At the r²SCAN level, the (100) Rh2Pd surface [I4/mmm, tetragonal] (4.0 Å thin film) shows a mean nearest-neighbour distance of 2.536 angstrom, a distance between the top and bottom atomic planes of the slab of 2.865 angstrom and a smallest interatomic separation of 2.387 angstrom.
At the HSE level, the (100) RaAgSF surface [P4/nmm, tetragonal] (4.3 Å thin film) shows a mean nearest-neighbour distance of 2.565 angstrom, a distance between the top and bottom atomic planes of the slab of 2.278 angstrom and a smallest interatomic separation of 2.524 angstrom.